{"compound": "NaCuO₂", "space_group": "C2/m, No. 12", "method": "GLLB-SC", "calculated smallest direct gap [eV]": 1.971}
{"compound": "InGaAl₂N₄", "space_group": "P-42m, No. 111", "method": "PBE0@PBE", "calculated smallest direct gap [eV]": 3.766}